First-principles data

Q: What does r²SCAN give for LaPdSi3 (space group I4mm, No. 107)?
A: The electric field gradient Vzz at La is 2.57 ×10²¹ V/m², the ηQ(La) is 0.00, the size of the La NMR quadrupolar coupling CQ is 12.8 MHz, the highest La NQR frequency is 2.74 MHz, the electric field gradient Vzz at Pd is -0.98 ×10²¹ V/m² and the ηQ(Pd) is 0.00.

Task: estimate the r²SCAN result for Mg2GaSn (space group P4/mmm, No. 123).
Answer: CIE L* 89, a* value -5, b* -1 and chroma C* 5